Simulation summary

Q: What does LAK ΔSCF on r²SCAN geometries give for an O atom (neighbours Zn at 2.04 Å (which has 5 O), In at 2.08 Å (5 O), In at 2.14 Å (6 O), Zn at 2.22 Å (5 O)) in amorphous In-Zn oxide (In:Zn = 2:1) (defect-free, quenched sample 1) (remark: not checked against measurements; a learned potential made the glass)?
A: The O 1s binding energy relative to the average for oxygen in the defect-free film is -0.51 eV.

Q: What does r²SCAN ΔSCF give for an O atom (neighbours Ga at 1.87 Å (which has 4 O), Zn at 1.93 Å (4 O), In at 2.08 Å (5 O); 2.76 Å from the defect) at an O vacancy (charge +2; the missing O was bonded to 2 In and 1 Zn; nearest metals Zn at 2.0 Å, In at 2.1 Å, In at 2.3 Å, Zn at 2.7 Å and Zn at 3.1 Å) in amorphous InGaZnO4 (remark: not checked against measurements; a learned potential made the glass; without the cell's charged background, about 0.2 eV higher per unit of positive charge)?
A: The O 1s binding energy relative to the average for oxygen in the defect-free film is 0.37 eV.

Task: estimate the r²SCAN ΔSCF result for an O atom (neighbours Zn at 1.96 Å (which has 4 O), Zn at 2.08 Å (4 O), In at 2.12 Å (6 O), In at 2.37 Å (5 O); 2.51 Å from the defect) at interstitial H (charge -1; as H on metal; nearest metals Zn at 1.7 Å, In at 1.9 Å, Zn at 2.6 Å, Zn at 2.8 Å and Zn at 3.2 Å) in a-In-Zn-O (cation ratio In:Zn = 1:3) (remark: not checked against measurements; a learned potential made the glass; usually not the lowest form at this charge; without the cell's charged background, about 0.2 eV higher per unit of positive charge).
Answer: O 1s binding energy relative to the average for oxygen in the defect-free film -0.57 eV

Q: What does HSE06 ΔSCF on r²SCAN geometries give for an O atom (neighbours Ga at 1.82 Å (which has 4 O), Ga at 1.83 Å (4 O), Zn at 2.17 Å (5 O); 2.45 Å from the defect) at interstitial H (charge -1; as H on metal; nearest metals Ga at 1.6 Å, Zn at 1.9 Å, Zn at 2.6 Å, Ga at 2.7 Å and Ga at 3.1 Å) in amorphous InGaZnO_x (In/Ga/Zn molar ratio 1/3/6) (remark: not checked against measurements; a learned potential made the glass; usually not the lowest form at this charge; without the cell's charged background, about 0.2 eV higher per unit of positive charge)?
A: The O 1s binding energy relative to the average for oxygen in the defect-free film is -0.35 eV.

Q: What does r²SCAN ΔSCF give for an O atom (bonded to 4 Hf at 2.14 to 2.81 Å and 1 Ta at 2.16 Å; 2.0 Å into the amorphous HfO2 from the electrode's outer plane) in a stack of TaN(001)/amorphous HfO2/TaN(001) (remark: atoms' shifts narrowly missed their lab check; one small model of the interface; the shift's zero is unsure by a few tenths of an eV)?
A: The O 1s binding energy shift relative to the average in amorphous HfO2 at 3 to 5.5 Å from the metal is -0.37 eV.

Task: estimate the r²SCAN ΔSCF result for an O atom (bonded to 1 B at 1.42 Å, 1 Ti at 2.06 Å and 1 Hf at 2.12 Å; bonded to the added B; 1.9 Å into the amorphous HfO2 from the electrode's outer plane) at interstitial B (2.4 Å into the amorphous HfO2 from the electrode's outer plane) in a stack of TiN(001)/a-HfO2/TiN(001) stack with 5.2 extra O atoms per nm² (remark: atoms' shifts narrowly missed their lab check; one small model of the interface; the stack has a lower, rebuilt form; includes a wider rearrangement of the stack).
Answer: EB(O 1s, with defect) − EB(O 1s, same atom without defect) 1.63 eV

Task: estimate the r²SCAN ΔSCF result for a F substitutional on O adjacent to N at an interstitial site in baddeleyite-type HfO2 (charge 0, on the O site with 3 Hf at 2.04 to 2.14 Å, atom: O with 1 N at 1.51 Å and 3 Hf at 2.11 to 2.70 Å, part of the defect) (remark: such values missed their lab check).
Answer: O 1s XPS chemical shift vs. the mean of all oxygen sites in the defect-free crystal 1.00 eV, O 1s BE shift due to initial-state effects, relative to the pristine bulk value averaged over O sites 1.11 eV and final-state term of the O 1s CLS (referenced to the mean of all O sites in the defect-free bulk) -0.11 eV

Q: What does r²SCAN ΔSCF on HSE06 geometries give for an O atom (bonded to 3 Si at 1.77 to 1.80 Å; 1.8 Å from the defect's centre; 0.1 Å into the amorphous SiO2 from the interface) at a Si dangling bond (backed by three O) (charge +1; 1.5 Å into the amorphous SiO2 from the interface) in a stack of Si(001) with an overlayer of SiO2 (model 2) (remark: atoms' shifts narrowly missed their lab check; one small model of the interface)?
A: The EB(O 1s, with defect) − EB(O 1s, same atom without defect) is 2.38 eV.

Q: What does PBEsol ΔSCF on HSE06 geometries give for an O atom (bonded to 1 Al at 1.84 Å and 3 Zr at 2.06 to 2.65 Å; 2.4 Å from the defect's centre; 0.6 Å into the amorphous ZrO2 from the interface) at an O vacancy (charge 0; 1.7 Å into the amorphous ZrO2 from the interface) in a stack of a-ZrO2 on a-Al2O3 (remark: atoms' shifts narrowly missed their lab check; one small model of the interface)?
A: The EB(O 1s, with defect) − EB(O 1s, same atom without defect) is -0.09 eV, the initial-state O 1s binding energy shift relative to the same atom in the defect-free structure is 0.10 eV and the final-state term of ΔEB(O 1s) relative to the same atom in the defect-free model is -0.19 eV.

Q: What does HSE06 ΔSCF give for an O atom (bonded to 3 Al at 1.79 to 2.02 Å; 2.0 Å from the defect's centre; 4.1 Å into the amorphous Al2O3 from the interface at the Ga face (0001) of Al0.25Ga0.75N) at an O vacancy (charge 0; 4.8 Å into the amorphous Al2O3 from the interface at the Ga face (0001) of Al0.25Ga0.75N) in a stack of Al2O3/Al0.25Ga0.75N(0001) (remark: atoms' shifts narrowly missed their lab check; one small model of the interface; the glass has partly ordered; atoms move off their sites)?
A: The EB(O 1s, with defect) − EB(O 1s, same atom without defect) is 0.68 eV.

Q: What does LAK ΔSCF on r²SCAN geometries give for an O atom (of a hydroxyl; neighbours Zn at 1.96 Å (which has 4 O), Zn at 1.97 Å (4 O); H at 0.967 Å; 0.97 Å from the defect) at interstitial H (charge -1; as a hydroxyl; nearest metals Zn at 2.4 Å, Zn at 2.4 Å, Zn at 2.6 Å, Zn at 2.8 Å and Zn at 2.9 Å) in a-In-Zn-O (cation ratio In:Zn = 1:5) (remark: a learned potential made the glass; it may ionize in a larger cell; metals trap two of the electrons, and in HSE06 such forms are almost never as stable as charge +1; includes a lasting rearrangement of the glass; without the cell's charged background, about 0.2 eV higher per unit of positive charge)?
A: The O 1s binding energy relative to the average for oxygen in the defect-free film is 1.47 eV.

Q: What does LAK ΔSCF on r²SCAN geometries give for an O atom (of a hydroxyl; neighbours In at 2.20 Å (which has 6 O), In at 2.23 Å (6 O), In at 2.29 Å (6 O); H at 0.995 Å; 1.0 Å from the defect) at interstitial H (charge +1; as a hydroxyl; nearest metals In at 2.6 Å, In at 2.7 Å, In at 2.7 Å, In at 2.8 Å and In at 3.0 Å) in a-In-Zn-O (cation ratio In:Zn = 5:1) (remark: a learned potential made the glass; without the cell's charged background, about 0.2 eV higher per unit of positive charge)?
A: The O 1s binding energy relative to the average for oxygen in the defect-free film is 2.06 eV.

Task: estimate the r²SCAN ΔSCF on HSE06 geometries result for an O atom (bonded to 1 Si at 1.66 Å and 1 P at 1.66 Å with an angle of 148°; bonded to the added P; 0.1 Å into the Si from the Si/SiO2 interface at the channel's upper face) at a Si dangling bond (backed by two Si and one O) with P in place of the Si (charge 0; 0.5 Å into the Si from the Si/SiO2 interface at the channel's upper face) in a stack of HfO2 on Si(001) with an interfacial SiO2 layer (remark: atoms' shifts narrowly missed their lab check; one small model of the interface; includes this model's interface dipole).
Answer: ΔEB(O 1s) relative to the average inside the defect-free amorphous SiO2 on the upper channel surface -0.87 eV

Task: estimate the HSE06 ΔSCF result for an O atom (bonded to 1 H at 0.98 Å and 1 Si at 1.66 Å with an angle of 114°; bonded to the added H; 0.5 Å into the amorphous InGaZnO4 from the interface) at an O vacancy with added H (charge +3; 0.4 Å into the amorphous InGaZnO4 from the interface) in a stack of amorphous SiO2 on an amorphous InGaZnO4 substrate (structural model 2) (remark: atoms' shifts narrowly missed their lab check; one small model of the interface; includes a wider rearrangement of the stack; atoms move off their sites; the passivant doesn't stay bonded at the defect).
Answer: ΔBE(O 1s) vs. the interior mean of defect-free amorphous InGaZnO4 3.78 eV

Q: What does PBEsol ΔSCF on r²SCAN+rVV10 geometries give for an O atom (in HMgO; bonded to H and Mg) of the adsorbed product of the step O-Mg(C5H5)* + H2O → O-Mg(OH)* + CpH (earlier: MgCp2 binds at O-H and loses Cp as CpH) on OH-terminated MgO(111) with a bridging OH density of 13.1 nm⁻² (areal coverage of 1.09 per square nanometer) (remark: not checked against measurements; the product may have lower forms)?
A: The ΔBE(O 1s) vs. gas-phase H2O (reference O bonded to 2 H) is -6.26 eV.

Task: estimate the r²SCAN ΔSCF result for an O atom (of a hydroxyl; neighbours Zn at 2.16 Å (which has 4 O), In at 2.31 Å (6 O), In at 2.34 Å (6 O); H at 0.980 Å; 0.98 Å from the defect) at interstitial H (charge -1; as a hydroxyl; nearest metals Zn at 2.5 Å, In at 2.6 Å, In at 2.6 Å, In at 3.0 Å and In at 3.3 Å) in amorphous InGaZnO_x (In/Ga/Zn molar ratio 10/1/1) (remark: a learned potential made the glass; it may ionize in a larger cell; metals trap two of the electrons, and in HSE06 such forms are almost never as stable as charge +1; without the cell's charged background, about 0.2 eV higher per unit of positive charge).
Answer: O 1s binding energy relative to the average for oxygen in the defect-free film 1.36 eV

Task: estimate the PBEsol ΔSCF on r²SCAN+rVV10 geometries result for a surface O atom (bonded to H and 3 La; 0.3 Å below the surface's top heavy atom; one of 10 alike) of (0001)-oriented hexagonal La2O3 with a hydroxylated surface carrying 10.0 OH sites per nm² (remark: its lab check passed, but had no case like this; one of several forms of this termination; the surface is metastable, as it has a lower form; the substrate's O line converged slowly; a little less sure, as it converged slowly).
Answer: ΔBE(O 1s) vs. the substrate peak 2.35 eV

Q: What does HSE06 ΔSCF give for an O atom (bonded to 3 Zr at 1.95 to 2.26 Å; 0.1 Å into the amorphous SiO2 from the SiO2/ZrO2 interface nearest the channel's lower face) in a stack of ZrO2 on Si(001) with an interfacial SiO2 layer (remark: atoms' shifts narrowly missed their lab check; one small model of the interface)?
A: The O 1s binding energy shift with respect to the average peak position within the amorphous SiO2 on the upper surface of the channel is -1.21 eV.

Q: What does r²SCAN ΔSCF on HSE06 geometries give for an O atom (bonded to 3 Si at 1.75 to 1.83 Å; 4.5 Å from the defect's centre; 3.3 Å into the amorphous SiO2 from the interface at the Si face (0001) of 4H-SiC) at an O vacancy (charge +2; 5.4 Å into the amorphous SiO2 from the interface at the Si face (0001) of 4H-SiC) in a stack of 4H-SiC substrate with its polar faces covered by nitrided SiO2 (remark: atoms' shifts narrowly missed their lab check; one small model of the interface; atoms move off their sites)?
A: The EB(O 1s, with defect) − EB(O 1s, same atom without defect) is 2.91 eV.

Task: estimate the PBEsol ΔSCF on r²SCAN+rVV10 geometries result for an O atom (bonded to C, and to Zr of the surface) of intact adsorbed acetic acid on (-111)-oriented monoclinic ZrO2 after surface hydroxylation (4.5 × 10¹⁴ OH/cm² in bridging sites) (areal coverage of 0.75 per square nanometer) (remark: not checked against measurements; at best metastable, as a reacted form is lower; a bond of the surface opens).
Answer: O 1s core-level shift (CLS) from the line of O bound to C in gas-phase AcOH -1.38 eV

Q: What does r²SCAN ΔSCF on r²SCAN+rVV10 geometries give for an O atom (in CO; bonded to C; one of 2 alike) of reacted Cr(CO)6 (split into C4CrO4 (on Ir) and 2 × CO (on Ir)) on bare Ir(111) (coverage 0.98 per nm²) (remark: not checked against measurements; other products may be lower)?
A: The O 1s binding energy shift relative to O bonded to C in gas-phase Cr(CO)6 (work function of the adsorbate-free surface added) is -2.29 eV, the O 1s initial-state shift vs. C-bound O in Cr(CO)6(g), adsorbate-free surface work function added is -0.07 eV and the screening term in ΔEB(O 1s) relative to C-bound O in Cr(CO)6(g), with the adsorbate-free work function φ added to the Fermi-referenced EB is -2.22 eV.

Q: What does LAK ΔSCF on r²SCAN geometries give for an O atom (neighbours Ga at 1.92 Å (which has 5 O), In at 2.02 Å (5 O), In at 2.03 Å (6 O); 3.75 Å from the defect) at an O vacancy (charge 0; the missing O was bonded to 2 In, 1 Ga and 1 Zn; nearest metals Zn at 1.4 Å, In at 2.3 Å, In at 2.4 Å, Ga at 2.4 Å and Zn at 3.5 Å) in amorphous In-Ga-Zn oxide (In:Ga:Zn = 2:1:1) (remark: not checked against measurements; a learned potential made the glass; it may ionize in a larger cell)?
A: The O 1s binding energy relative to the average for oxygen in the defect-free film is -0.49 eV.

Q: What does HSE06 ΔSCF on r²SCAN geometries give for an O atom (neighbours Ga at 1.91 Å (which has 5 O), In at 2.09 Å (5 O), In at 2.35 Å (6 O), In at 2.40 Å (6 O); 2.88 Å from the defect) at an O vacancy (charge +2; the missing O was bonded to 2 In and 1 Ga; nearest metals In at 2.1 Å, Ga at 2.4 Å, In at 2.8 Å, In at 3.1 Å and In at 3.5 Å) in amorphous In-Ga oxide (In:Ga = 3:1) (remark: not checked against measurements; a learned potential made the glass; includes a lasting rearrangement of the glass; without the cell's charged background, about 0.2 eV higher per unit of positive charge)?
A: The O 1s binding energy relative to the average for oxygen in the defect-free film is 0.12 eV.

Task: estimate the PBEsol ΔSCF on r²SCAN geometries result for an O substitutional on P adjacent to H at an interstitial site in zinc-blende InP (charge +2, atom: O with 1 H at 0.98 Å and 2 In at 2.29 Å, part of the defect) (remark: such values missed their lab check; one k-point can split like atoms by about 0.3 eV).
Answer: O 1s XPS chemical shift vs. O on the P site (q = +1) 1.28 eV